DFT results

gas-phase protolysis SiH(N(CH3)2)3 + PH3 → CH3N(CH3)SiH(PH2)N(CH3)CH3 + HN(CH3)2 by ωB97M-V//ωB97X-D3(BJ) => reaction enthalpy ΔH_r (298 K) 57.1 kJ/mol, Δ_rG(100 °C, 1 bar) 44.4 kJ/mol, Δ_rG(200 °C, 1 bar) 40.8 kJ/mol, Δ_rG(300 °C, 1 bar) 37.1 kJ/mol, Δ_rG(400 °C, 1 bar) 33.4 kJ/mol